Formula, Symmetry, System, Functional, Remark, Result
ordered Hf0.5Zr0.5O2, "Pc, No. 7", "zirconium-site aluminum (Al_Zr), net spin 1 μB at charge 0 and 0 μB at charge -1", HISS, the same atoms are lower as another defect; such values missed their lab check, "relaxation energy (charge 0, from the geometry of charge -1) 1.57 eV; Huang Rhys factor (charge 0, from the geometry of charge -1) 45; effective phonon energy (charge 0, along the 0/-1 configuration coordinate) 31 meV; relaxation energy (charge -1, from the geometry of charge 0) 1.63 eV; Huang Rhys factor (charge -1, from the geometry of charge 0) 43; effective phonon energy (charge -1, along the 0/-1 configuration coordinate) 34 meV"
low-cristobalite SiO2(101) (single-silanol coverage: 4.9 nm⁻²), -, "band of the symmetric Si-N stretch of N bonded to two C and Si (mixed with the Si-C stretch of CH3 bonded to Si; symmetric N-C stretch of CH3 bonded to N; one mode per cell) at the reacting site after the step O-H* + SiMe2(NMe2)2 → O-SiMe(NMe2)2* + CH4, 1.6 nm² cell", r²SCAN+rVV10, the product may have lower forms, mean length of the stretching bonds 1.737 Å; Cartesian force constant between the bond's two atoms (along the bond) 18.8 eV/Å²